First-principles data

| formula | space group | case | functional | remark | result |
|---|---|---|---|---|---|
| SrGa2 | P6/mmm, no. 191 | uniaxial ε_[1-100] = +4.5%, ε⊥ = 0 | PBEsol+D3(BJ) | without LO-TO splitting | highest phonon wavenumber at q = 0 (without LO–TO splitting) 223 cm-1 |
| kyanite (Al2SiO5) | P-1 | +3% uniaxial strain along [010], other dimensions held | DFT (PBEsol) | - | reciprocal of the direction-averaged inverse hole effective mass 2.883 mₑ; tension-positive uniaxial stress 9.885 GPa |
| MgHg2Be2Te5 | R3m, no. 160 | at 2 gigapascals | PET-MAD-S 1.6 (machine-learned potential) | - | mean atomic volume 29 Å³ per atom |
| Li2ScGaSe2Te2 | P1 | - | PET-OMAD-S (machine-learned potential) | - | B0 31 GPa |
| AlPSe | P21/m, no. 11 | - | rev-vdW-DF2 | - | electron effective mass m* 0.35 mₑ |
| Sr2PtLi | R3m | on the lattice of Sr2PtZn | r2SCAN meta-GGA | - | density of states within about 0.2 eV of the Fermi energy 0.631 states/eV per atom |
| Ru2CuAl6 | Immm, no. 71 | - | r2SCAN+rVV10 | - | density of states within about 0.2 eV of the Fermi energy 0.468 states/eV per atom |
| MnCo | Cmmm, no. 65 | - | DFT (PBEsol) | not the ground state; doubtful | net magnetic moment μ 0.4 Bohr magnetons per atom |
| Zr3Ti3C2N4 | Pmm2 | +2.4% uniaxial strain along [010], other dimensions held | DFT (PBEsol) | - | calculated E_gap 0.0 eV |
| AgCuCdSiTe4 | I-4, no. 82 | biaxial ε∥ = +1.6%, (001) plane | HSEsol | - | calculated E_gap 1.0 eV |
| Sc4RhAu2Ga | R-3m, no. 166 | - | HSE06 hybrid DFT | - | enthalpy of formation -0.9 eV atom⁻¹ |
| Bi2OS2 | P4/nmm, no. 129 | - | rev-vdW-DF2 | - | reciprocal of the direction-averaged inverse hole effective mass 0.187 mₑ |
| YTiPt2 | P4/mmm, no. 123 | at the lattice parameters of YHfPt2 | MS2 | - | density of states within about 0.2 eV of the Fermi energy 0.768 states/eV per atom; avg. Fermi velocity vF 3.896 10⁵ m/s |
| Ni3Ga | I4/mmm, no. 139 | - | OFR2 | - | density of states within about 0.2 eV of the Fermi energy 1.333 states/eV per atom; avg. Fermi velocity vF 1.807 10⁵ m/s |
| Cs2O | - | ultrathin sheet | r2SCAN+rVV10 | - | electron affinity 0.9 eV |
| Fr3CsBrCl3 | Amm2, no. 38 | - | DFT (PBEsol) | - | electron effective mass m* 0.35 mₑ |
| Mn4NO | I41md, no. 109 | - | PET-OMat-S (machine-learned potential) | not the ground state; doubtful: it relaxed to a cell whose proportions differ from the given one's by over 8% | mean atomic volume 15 Å³ per atom |
| CsCl-type NiO | - | - | DFT (PBEsol) | not the ground state; doubtful: the cell isn't fully relaxed | net magnetic moment μ 1.0 Bohr magnetons per atom |
| MgGa6Al | P4/mmm, no. 123 | - | r2SCAN+rVV10 | - | mean atomic volume 17 Å³ per atom |
| In5P2As2Sb | C2, no. 5 | - | TASK | - | calculated E_gap 0.9 eV |
| Fe4CoSn2 | R-3m, no. 166 | at 12 gigapascals | r2SCAN meta-GGA | - | calculated E_gap 0.0 eV |
| TaMoO5 | Pmma, no. 51 | - | PET-MAD-S 1.6 (machine-learned potential) | - | wavenumber of the lowest-lying optical phonon at the Brillouin zone centre (negative if imaginary) -158.1 cm-1 |
| Zr2FeIn3 | P63/mmc, no. 194 | at the lattice parameters of Zr2FeAl3 | DFT (PBEsol) | - | elastic Debye temperature θD 452.6 K |
| SrGaP2O8 | C2/m, no. 12 | - | MACE-MPA-0 (machine-learned potential) | - | wavenumber of the lowest-lying optical phonon at the Brillouin zone centre (negative if imaginary) -49.41 cm-1 |
| Sb2Ga2SSe5 | Cm, no. 8 | uniaxially strained by +0.75% along [001] | HSE06+D3 | - | calculated E_gap 0.8 eV |
| SiC2N4 | Pn-3m | - | GW (G0W0 from HSE06) | - | median optical transition energy 9.917 eV |
| LuTaS4 | P2/c, no. 13 | - | r2SCAN meta-GGA | - | reciprocal of the direction-averaged inverse hole effective mass 0.477 mₑ; median optical transition energy 4.304 eV |
| HfNiSi3 | Cmmm, no. 65 | - | r2SCAN meta-GGA | - | lattice parameter along the a axis 3.877 Å; unit cell dimension b 20.13 Å; cell length c 3.765 Å; density 7.267 g cm⁻³; mean nearest-neighbour (NN) spacing 2.315 Å |
| YScO4 | Cm, no. 8 | biaxial ε∥ = +1%, (001) plane | HSE06 hybrid DFT | - | mean atomic volume 12 Å³ per atom |
| NiCu | P3m1, no. 156 | - | DFT-LDA | - | mean atomic volume 10 Å³ per atom |
| PbSnS2 | Amm2 | -1% biaxial strain in the (001) plane | rVV10 | - | reciprocal of the direction-averaged inverse hole effective mass 0.221 mₑ; E_strained − E_unstrained 1.992 meV atom⁻¹; average in-plane stress (tensile positive) -1.244 GPa |
| Mg2TaN3 | C2/c, no. 15 | - | DFT (PBEsol) | - | enthalpy of formation -1.2 eV atom⁻¹ |